Calculated properties

r²SCAN gives LaNi4Sb2 in R-3m a V/N of 17.6 Å3/atom.